First-principles data

1. Nd₂NiPd [Pnma], (0 1 0) facet: RPBE adsorption energy of C by RPBE 2.18 eV
2. Gd₂CuAuPb₂ [P3m1], (10-12) facet: RPBE adsorption energy of C by RPBE 2.65 eV
3. Mg₂Ni₃P [R-3m], (0001) facet: RPBE adsorption energy of C by RPBE 1.91 eV, adsorption energy of CH3 by RPBE 0.91 eV, adsorption energy of C less that of CH3 by RPBE 1.00 eV
4. ErPdGa₂ [Cmcm], (0 1 0) facet: RPBE adsorption energy of C by RPBE 2.30 eV
5. Nd₂NiRhC₄ [Pmm2], (1 0 0) facet: RPBE adsorption energy of C by RPBE 2.79 eV
6. LaCuGe [P-6m2], (10-11) facet: RPBE adsorption energy of C by RPBE 2.47 eV
7. Cu₂ZrSn [P6₃/mmc], (11-20) facet: RPBE adsorption energy of C by RPBE 2.23 eV
8. Rh₃In₄Ge₃ [R-3m], (0001) facet: RPBE adsorption energy of C by RPBE 3.25 eV, adsorption energy of CH3 by RPBE 0.83 eV, adsorption energy of C less that of CH3 by RPBE 2.41 eV
9. Rh₂InSn₂ [P-3m1], (0001) facet: RPBE adsorption energy of C by RPBE 3.91 eV, adsorption energy of CH3 by RPBE 0.96 eV, adsorption energy of C less that of CH3 by RPBE 2.95 eV
10. Ni₃B [Pnma], (0 1 1) facet: RPBE adsorption energy of C by RPBE 2.10 eV, adsorption energy of O by RPBE -0.11 eV, adsorption energy of C less that of O by RPBE 2.21 eV
11. Pd₅AlP [P4/mmm], (1 1 2) facet: RPBE adsorption energy of C by RPBE 3.17 eV, adsorption energy of CH3 by RPBE 0.98 eV, adsorption energy of C less that of CH3 by RPBE 2.19 eV
12. Ni4B3 [C2/c], (11-1) surface: RPBE adsorption energy of C by RPBE 2.50 eV, adsorption energy of O by RPBE -0.28 eV, adsorption energy of C less that of O by RPBE 2.78 eV